{"formula": "AgCoAl", "sg": "#107", "xc": "MACE-MPA-0 (machine-learned potential)", "remark": "without LO-TO splitting", "top zone-centre optical mode [cm⁻¹]": 269}
{"formula": "calcite-type ScBO3", "sg": "R-3c", "case": "+2% biaxial strain in the (11-20) plane, other dimensions held", "xc": "CHGNet 0.3.0 (machine-learned potential)", "ΔE vs. the undeformed cell [meV atom⁻¹]": 8.633, "⟨σ∥⟩ (tension positive) [GPa]": 6.375}